According to r2SCAN+rVV10, the tetragonal Ba₃In₂O₆(001)/cubic Mg₃NF₃(100) interface has a work of separation of 2.11 J/m², a shortest interfacial contact distance of 1.94 Å and an interfacial dipole energy of -0.372 eV.
According to r2SCAN+rVV10 with HSE06 band edges, hexagonal WSe₂(0001)/cubic NaCl(100) has a valence band offset (WSe₂ relative to NaCl) of 2.51 eV and a conduction band offset (WSe₂ relative to NaCl) of -2.76 eV.
At the r2SCAN+rVV10 level, SnSe/SnS₂ bilayer (remark: unreliable, as it has next to no gap) shows an interlayer binding energy of 18.5 meV Å⁻², an interlayer distance d of 3.26 Å and an interface dipole potential step of -0.632 eV.
At the r2SCAN+rVV10 level, P-4m2 AlInAs2(100) [zincblende (110)] on Fm-3m PbS(100), fit 4 shows a work of separation of 0.444 J/m², a shortest interfacial contact distance of 2.30 Å and an interfacial dipole energy of 1.07 eV.
At the r2SCAN+rVV10 with HSE06 band edges level, cubic Gd₂O₃(110)/cubic SrTiO₃(110) (remark: 4f levels left out) shows a valence band offset (Gd₂O₃ relative to SrTiO₃) of 0.760 eV and a conduction band offset (Gd₂O₃ relative to SrTiO₃) of 2.82 eV.
According to r2SCAN+rVV10, Chevrel-phase Mo₃Te₄ (partner: MgO(001)) has a work of adhesion to the MgO(001) surface from r2SCAN with the rVV10 van der Waals correction of 0.31 J/m², a wetting ratio Wad/2γ with MgO(001) (r²SCAN+rVV10) of 0.36 and an interfacial energy with MgO(001) (r2SCAN+rVV10) of 1.39 J/m².
According to a dielectric-dependent hybrid with spin–orbit coupling, a β-Al₀.₇₅In₀.₅Ga₀.₇₅O₃/β-Al₀.₇₅In₀.₂₅GaO₃ heterostructure, (−201) orientation, at the in-plane lattice constant of β-Ga₂O₃ (remark: this method failed a lab check: barrier for holes) has a valence band offset (β-Al₀.₇₅In₀.₅Ga₀.₇₅O₃ relative to β-Al₀.₇₅In₀.₂₅GaO₃) of 0.232 eV.
At the r2SCAN+rVV10 level, the orthorhombic ZnSb(010)/tetragonal CuInS₂(101) interface shows a work of separation of 0.736 J/m², a shortest interfacial contact distance of 2.32 Å and an interfacial dipole energy of -0.746 eV.
At the r2SCAN+rVV10 with HSE06 band edges level, Pb(001) on top of zircon-structured HfSiO₄(100) shows a Schottky barrier to the conduction band of 2.21 eV.
At the r2SCAN+rVV10 level, the fcc Ag(110)/cubic AgSbF₆(110) interface (remark: this method failed a lab check: work of separation) shows a work of separation of 0.895 J/m².
According to HSE06 with r2SCAN's spin-orbit shift, AlOCl/phosphorene bilayer has a theoretical Eg(phosphorene) of 1.55 eV and a theoretical Eg(AlOCl) of 7.51 eV.
According to r2SCAN+rVV10, the cubic Mo₃Ga(100)/cubic ZrN(100) interface has a work of separation of 2.83 J/m², a shortest interfacial contact distance of 2.11 Å and a ΔΦ (Mo₃Ga relative to ZrN) of 1.77 eV.
At the r2SCAN+rVV10 with HSE06 band edges level, orthorhombic ScSi(010) on a tetragonal ZnGeAs₂(110) substrate (remark: this method failed a lab check: a barrier's change between two metals on one substrate) shows a Schottky barrier to the conduction band of 0.726 eV and a Schottky barrier to the valence band of 0.295 eV.
According to r2SCAN+rVV10 with HSE06 band edges, BiITe on PbFI (remark: this method failed a lab check: barrier for holes) has a valence band offset (PbFI relative to BiITe) of -1.17 eV.
According to r2SCAN+rVV10, the orthorhombic Cu₂SnTe₃(010)/SiO₂(100) [P4₁2₁2] interface has a shortest interfacial contact distance of 1.95 Å.
According to r2SCAN+rVV10 with HSE06 band edges, antifluorite Li₂O(111)/rhombohedral Al₂O₃(0001) has a valence band offset (Li₂O relative to Al₂O₃) of 1.24 eV and a conduction band offset (Li₂O relative to Al₂O₃) of -0.292 eV.